NiPtS2 in I4122
functional: LDA
remark: doubtful: it includes the strain energy of another functional's geometry
mixing energy relative to PtS and NiS in the P42/mmc structure: 16.36 meV atom⁻¹

orthorhombic Ni3PtS4 in Fmmm
functional: LDA
remark: doubtful: it includes the strain energy of another functional's geometry
mixing energy relative to PtS and NiS in the P42/mmc structure: 4.727 meV atom⁻¹